Task: estimate the RPBE//r2SCAN+rVV10 result for the removal of one surface atom as Ta(g) on (110)-oriented tantalum with a clean surface (0.92 nm² cell) (remark: not checked against measurements; an upper bound).
Answer: energy required for removal at the least strongly held site found, any ligands being taken from the surface 8.85 eV

Task: estimate the PBEsol ΔSCF on r2SCAN+rVV10 geometries result for a C atom (in C2H7InNO; bonded to 3 H and N; one of 2 alike) of the adsorbed product of the step O-In(NMe2)2* + H2O → O-In(NMe2)(OH)* + HNMe2 (earlier: In(NMe2)3 monomer binds at O-H and loses NMe2 as HNMe2) on hydroxyl-covered wurtzite-type ZnO(0001) bearing 5.6 bridge-bonded OH groups per square nanometer (coverage 0.92 per nm²) (remark: its lab check passed, but had no case like this; the slab has an unscreened polarization field; the slab's own field lowers the top's lines by roughly 0.2 eV against the substrate's; the product may have lower forms).
Answer: C 1s BE (vs. E<sub>vac</sub> of the adsorbate-free surface, one-point calibration to experiment) 288.77 eV

Q: What does GGA-PBEsol give for a single Cu adatom on Ag(111) under 3% of biaxial tension (remark: the same calculation in r2SCAN+rVV10 missed its lab check on metal adatoms)?
A: The ΔE<sub>ads</sub> from the free atom (negative = exothermic) is -2.736 eV.

Task: estimate the CCSD(T)//ωB97X-D3(BJ) result for the gas-phase dissociative electron attachment e⁻ + BCl(NMe2)2 → B(NMe2)2 + Cl⁻ (remark: not checked against measurements).
Answer: reaction threshold energy from thermochemistry at 0 K 1.68 eV

Task: estimate the HISS result for a-Sn-Zn-O (Sn:Zn = 1:1) containing an H_i defect (mean over sites) (remark: a learned potential made the glass; not checked against measurements).
Answer: (+1/-1) CTL below the CBM (hydridic H only at charge -1) -0.72 eV

Q: What does r2SCAN+rVV10 give for the reaction GeCl4(g) + H* → GeCl3* + HCl(g) (exchange with a surface group; the two bonds swap partners) at a surface Ge atom next to Ge on H-terminated Si(001)-(2×1) (2.36 nm² cell)?
A: The zero-point vibrational energy (ZPVE) correction to the adsorption energy prior to reaction is 0.02 eV and the ΔZPVE from isolated reactants to isolated products is -0.04 eV.

Q: What does ωB97M-V/SMD//B3LYP-D4 give for hydrolytic Si–N scission mediated by aqueous NH<sub>3</sub> in a Si(NHSiH<sub>3</sub>)<sub>2</sub>(NH<sub>2</sub>)-NHSiH<sub>3</sub> cluster representing silicon nitride (3 further explicit waters, etchant at 1 mol/L, associative path) (remark: this method missed its lab check; the change with temperature is unreliable; ωB97M-V's Si-N barriers are far below those from measured etch rates)?
A: The activation free energy at 80 °C (largest rise from the reactants or any earlier minimum) is 82.9 kJ mol⁻¹ and the log10 of the pseudo-first-order Eyring rate constant per bond in s⁻¹ at 80 °C and 1 mol/L etchant is 0.6.

Q: What does HSE06-D3(BJ)//r2SCAN+rVV10 give for the reaction O-H* + Ni(dmap)2 → O-Ni(dmap)* + Hdmap (first ligand exchange; dmap = 1-dimethylamino-2-propoxo) on α-cristobalite SiO<sub>2</sub>(101) with 4.9 Q3 silanols (single Si-OH) per nm² (1.63 nm² cell) (remark: r2SCAN+rVV10 missed its lab check on barriers; a lower path may exist; a spin crossing wasn't calculated)?
A: The surface reaction barrier from the adsorbed reactant, E<sub>act</sub> is 0.14 eV, the apparent barrier referenced to separated reactants is -1.71 eV, the barrier for the back reaction of the adsorbed products is 0.21 eV and the overall energy barrier including desorption (largest rise from any state to a later one) is 1.42 eV.

Q: What does harmonic transition-state theory on RPBE//rev-vdW-DF2 give for SiF<sub>3</sub>CH<sub>3</sub>* → CH<sub>3</sub>* + SiF<sub>3</sub>* on the Si-terminated HfSi(210) surface (b < c < a)?
A: The decadic logarithm of the forward rate coefficient in s⁻¹ at 200 °C is -3.3, the decadic logarithm of the forward rate coefficient in s⁻¹ at 300 °C is -0.7, the decadic logarithm of the forward rate coefficient in s⁻¹ at 400 °C is 1.1, the log10 of the reverse rate constant in s⁻¹ at 300 °C, per site at unit coverages is 6.0 and the log10 of the reaction probability per gas-surface collision at 300 °C is -17.2.

Q: What does r2SCAN+rVV10 give for a free-standing θ-Al<sub>2</sub>O<sub>3</sub>(100) slab (C2/m) with 6 cation layers (indexed on a 11.8 × 2.9 × 5.6 Å cell, 2×1 cell, with 1 × (3 O replaced by 2 N) on each face per 33 Å² cell) (remark: not checked against measurements)?
A: The mean QTAIM charge of the cations in cation plane 1 from the surface (top and bottom averaged) is 2.45 e, the mean QTAIM charge of the cations in cation plane 2 from the surface (top and bottom averaged) is 2.50 e and the mean QTAIM charge of the cations in cation plane 3 from the surface (top and bottom averaged) is 2.51 e.

Q: What does r2SCAN+rVV10 give for the band of the Hf-O stretch of OH bonded to two Hf (mixed with the bend of OH bonded to two Hf; one mode per cell) at the reacting site after the step (O)2HfCl2* + H2O → (O)2HfCl(OH)* + HCl (earlier: HfCl4 binds at O-H and loses Cl as HCl, then the grafted group loses Cl as HCl to another O-H) on hydroxyl-terminated monoclinic HfO<sub>2</sub>(-111) with 2.3 terminal and 2.3 bridged OH per nm² (1.3 nm² cell) (remark: the product may have lower forms)?
A: The mean length of the bonds involved in the stretch is 2.033 Å, the longitudinal interatomic force constant (Cartesian IFC) of the bond is 14.2 eV/Å² and the fraction of the band's vibrational character from the assigned motion is 46 %.

Q: What does ωB97M-V/SMD//B3LYP-D4 give for the fourth intermediate in the aqueous cleavage of the Si-O bond of SiF3-OAl(OH)2(H2O) (a cluster model of a silicate of Al) by H3PO4 (3 further explicit waters, etchant at 1 mol/L, associative path; at this point: adduct)?
A: The Si(central)–O(leaving) Wiberg index is 0.46, the central Si atomic charge (IAO) is 1.94 e and the IAO partial charge of the leaving oxygen atom is -0.84 e.

Q: What does HSE06 give for boron-site copper in cubic BN (charge 0, spin 1, about C2v symmetry, nucleus: Cu with 4 N at 1.79 to 1.82 Å, part of the defect and with the most spin) (remark: transition-metal guests' couplings missed their lab check; much of the isotropic part may be the PAW potential's error; the orbital term is left out, and may be large)?
A: The copper-63 hyperfine interaction along the principal axis of weakest coupling is -97.5 MHz, the intermediate-magnitude principal value of the ⁶³Cu hyperfine tensor is -237 MHz, the largest-magnitude principal value of the ⁶³Cu hyperfine tensor is -274 MHz and the core-polarization contribution to the isotropic hyperfine coupling constant of ⁶³Cu is -97.5 MHz.

Q: What does RPBE//rev-vdW-DF2 give for the surface reaction (CH<sub>3</sub>)<sub>3</sub>CNH<sub>2</sub>(ads) → (CH<sub>3</sub>)<sub>3</sub>CNH(ads) + H(ads) on Cp-covered Mo(110) (2.3 Cp nm⁻²) (1.75 nm² cell) (remark: the reactant is unbound in this method, so this means little)?
A: The activation energy from the adsorbed reactant is 1.00 eV.

Task: estimate the HSE06 on r2SCAN geometries result for an O atom (bonded to 1 Ga and 3 Zn; 3.21 Å from the defect) at an O vacancy holding one H (charge -1; as H on metal; the missing O was bonded to 1 In, 1 Ga and 2 Zn; nearest metals Zn at 1.9 Å, Zn at 2.0 Å, Ga at 2.0 Å, In at 2.2 Å and Zn at 2.8 Å) in amorphous oxide with a metal composition of In:Ga:Zn = 1:3:6 (remark: such values missed their lab check; a learned potential made the glass; it may ionize in a larger cell; metals trap two of the electrons, and in HSE06 such forms are almost never as stable as charge +1).
Answer: ¹⁷O quadrupole coupling constant (C_Q) -2.92 MHz

Task: estimate the r²SCAN result for a scandium vacancy in cubic Sc<sub>2</sub>O<sub>3</sub> (Ia-3) (on the Sc site with 6 O neighbours at a mean 2.12 Å, net spin 1 μB at charge +2 and 0 μB at charge +1) (remark: the same atoms are lower as another defect; the spin is unsure; may be a broken-symmetry spin state; from an extrapolated curve; such values missed their lab check).
Answer: relaxation energy in charge state +2, from the equilibrium geometry of charge state +1 0.70 eV and S<sub>HR</sub> in charge state +2, from the geometry of charge state +1 15

Q: What does RPBE//r2SCAN+rVV10 give for the reaction N-SiHCl2* + NH2 → N-SiCl2* + NH3 (hydrogen abstraction by a radical; following N-H* + SiHCl3 → N-SiHCl2* + HCl; the grafted Si is bonded to one NH of the surface) on (0001) face of β-Si<sub>3</sub>N<sub>4</sub> bearing 6.0 NH<sub>2</sub> and 6.0 NH per 100 Å² (1.50 nm² cell) (remark: not checked against measurements)?
A: The final-state energy with the by-product desorbed, referenced to the isolated reactants is -1.00 eV, the ΔE<sub>rxn</sub> from separated reactants to products still adsorbed on the surface is -1.01 eV and the desorption energy E<sub>des</sub> of the gaseous product is 0.01 eV.

Q: What does PBEsol on r2SCAN+rVV10 geometries give for a free-standing (101) film of 8 cation layers cut from polar orthorhombic (Pca21) Hf0.5Zr0.5O2 (polar axis c, Hf and Zr in alternate planes, with 1 HF taken up on each face per 37 Å² cell) (remark: not checked against measurements; includes the effect of the field from its faces' net charge; it may have no barrier to the lower form; only metastable)?
A: The surface excess energy per unit area relative to the parent crystal and gaseous HF at 0 K, averaged over both sides is 0.646 J/m2 and the energy above the monoclinic bulk (space group P21/c), with HF referenced to the free molecule at 0 K is 240.7 meV per cation.

Q: What does LAK on r2SCAN geometries give for a Ga atom (bonded to 4 O; 3.46 Å from the defect) at an O vacancy holding two H (charge 0; as two H on metals; the missing O was bonded to 3 In and 1 Ga; nearest metals In at 2.1 Å, Ga at 2.2 Å, In at 2.4 Å, In at 2.4 Å and Ga at 3.7 Å) in amorphous oxide with a metal composition of In:Ga:Zn = 3:2:1 (remark: such values missed their lab check; a learned potential made the glass)?
A: The nuclear quadrupole coupling constant C_Q of ⁷¹Ga is -11.4 MHz.

Q: What does harmonic transition-state theory on r2SCAN+rVV10//rev-vdW-DF2 give for the dissociation of adsorbed RhF<sub>6</sub> into adsorbed RhF<sub>5</sub> and F on C<sub>2</sub>H<sub>5</sub>-precovered Rh(111) (5.0 C<sub>2</sub>H<sub>5</sub> per nm²) (1.01 nm² cell) (remark: the same calculation in rev-vdW-DF2 missed its lab check on clean surfaces' barriers; any barrier to entering the layer is left out; the slab's lower magnetic state isn't used; may be too fast, as any rise to the separated fragments isn't counted)?
A: The log10 of the reactive sticking coefficient at 300 °C, neglecting site blocking by the layer is 0.0.

Q: What does rev-vdW-DF2 give for the reaction Al(N(CH3)2)(acac)* → Al(acac)* + N(CH3)2* on Al/Cu-terminated θ-CuAl2(101) (acac: acetylacetonate) (remark: this method puts whole depositions too far uphill)?
A: The ΔE<sub>rxn</sub> (species adsorbed separately) is 0.56 eV.

Q: What does HSE06 give for V_O with added N near the a-Hf<sub>0.5</sub>Zr<sub>0.5</sub>O<sub>2</sub>/a-SiO<sub>2</sub> interface (1.2 Å into the amorphous Hf0.5Zr0.5O2 from interface 1) (remark: one site in one model; the defect moves or rebonds away from this site; its depth differs with its charge)?
A: The total spin moment in charge state +2 is 1 μB, the shortest bond length of the N atom, to O, charge state +2 is 1.301 Å, the IAO atomic charge of N for the defect in charge state +2 is -0.37 e and the largest atomic Hirshfeld spin population, on N, charge state +2 is 0.52 μB.

Task: estimate the PBE0-D3(BJ)//ωB97X-D3(BJ) result for the gas-phase dissociative ionization e⁻ + RhCp(vtms) → RhCp⁺ + SiMe3(vinyl) + 2 e⁻ (vtms: vinyltrimethylsilane) (remark: not checked against measurements).
Answer: reaction threshold energy from thermochemistry at 0 K 8.84 eV

Task: estimate the HSE06 ΔSCF on r2SCAN+rVV10 geometries result for a C atom (in C5H7O2; bonded to H and 2 C) of reacted acetylacetone (enol) (split into C5H7O2 (on Sn) and H (on O)) on bare rutile SnO2(110) (coverage 0.78 per nm²) (remark: not checked against measurements; other products may be lower).
Answer: chemical shift ΔE<sub>b</sub> of the C 1s photoelectron line, taking C attached to H and 2 other C in gaseous acetylacetone as zero 0.11 eV

Task: estimate the TASK on r2SCAN+rVV10 geometries result for 2H-phase MoS<sub>2</sub> (P63/mmc) with 1.56% Br-for-S substitution (dopant concentration 5.8×10²⁰ cm⁻³) (bulk layered crystal, periodic array of neutral dopants, at the undoped r2SCAN+rVV10 lattice, site symmetry m, no spin-orbit coupling) (remark: not checked against measurements; another form is close in energy, and other methods may prefer it; one dopant per cell can't show mixed charge states).
Answer: number of mobile carriers per dopant in the bands of the host 0.00

Q: What does harmonic transition-state theory on RPBE//rev-vdW-DF2 give for SiHCl<sub>3</sub>(a) → SiHCl<sub>2</sub>(a) + Cl(a) on Si-terminated NbSi<sub>2</sub>(10-12) predosed to a coverage of 16.3 F atoms/nm² (1.53 nm² cell) (remark: the layer has a lower arrangement that the search missed; the barrier may be too high, as the path starts above the reactants' lowest state; the surface itself rearranges; the layer rearranges into a higher form than its reference, and a lower one may exist; may include a further rebuilding of the surface)?
A: The log10 of the reactive sticking coefficient at 300 °C, neglecting site blocking by the layer is -55.5.

Q: What does BEEF-vdW on rev-vdW-DF2 geometries give for an ordered monolayer of the thiol C12H26S (R-SH → RS* + ½ H2, R = dodecyl) on clean tetragonal W<sub>2</sub>N(001) with the β-Mo<sub>2</sub>N structure (5.46 molecules per nm², 1 per cell) (remark: this kind of calculation missed its lab check; such changes were mostly too negative)?
A: The work function change upon coating is -0.74 eV.

Q: What does r2SCAN+rVV10 give for rearranged bare-surface C54-TiSi<sub>2</sub>(001) with 5.1 S atoms per nm² adsorbed (1.57 nm² cell) (remark: a rebuilt layer, which a real surface needn't reach)?
A: The N<sub>broken</sub> (back bonds, per cell) is 19.

Task: estimate the HSE06 result for Lu substituting for W in free-standing monolayer 2H-WSe<sub>2</sub> (remark: not checked against measurements).
Answer: formation energy of the neutral defect relative to bulk hcp Lu and bulk bcc W 0.06 eV

Q: What does CCSD(T)//ωB97X-D3(BJ) give for the gas-phase dissociative electron attachment e⁻ + MgCl(NHtBu) → Mg(NHtBu) + Cl⁻ (remark: not checked against measurements)?
A: The reaction threshold energy from thermochemistry at 0 K is 1.37 eV.

Q: What does LDA give for a bilayer of ZrSSe (S-Zr-Se from the bottom) on SnSe2 in AbC CaB stacking (sites lettered from the bottom, anions in capitals, strained to a common lattice) (remark: not checked against measurements)?
A: The relative stacking energy (AbC AbC taken as zero) is 67.63 meV per unit cell, the interlayer distance between facing atomic planes is 3.443 Å and the ΔV (top vacuum − bottom vacuum) is -271.0 mV.

Q: What does r²SCAN give for niobium interstitial in amorphous Si<sub>3</sub>N<sub>4</sub> (Fermi level at mid-gap) (remark: not checked against measurements; a learned potential made the glass; the guest binds to a flaw of the glass in some cells)?
A: The charge state with the lowest formation energy is 1 e.